First-principles data

DFT (r2SCAN) predicts that SrSe3 (P-421m) has an onset of strong absorption (10 per μm) of 2.273 eV, a reflectance at 589 nm of 31.68 %, a refractive index at 589 nm of 3.545, an extinction coefficient at 589 nm of 0.317, a refractive index at 193 nm of 2.030 and an extinction coefficient at 193 nm of 1.634.
rev-vdW-DF2 gives a neutral Ba vacancy in BaSn2Te3 (Pmc21) (24-atom cell, from the pure elements) (remark: doubtful: it includes the strain energy of another functional's geometry) a defect formation energy of 4.43 eV.
DFT (r2SCAN) gives a neutral vacant Al site (Va_Al) (site 2 of 2) in Al6GaP7 (R3) (supercell of 28 atoms) a net spin moment of the cell of 3.001 μB and a largest spin moment on one atom of 0.296 μB.
HISS+SOC gives a (110)-oriented CdSiN2 surface (I-42d) (d_slab = 6.7 Å) a theoretical band gap of 3.13 eV.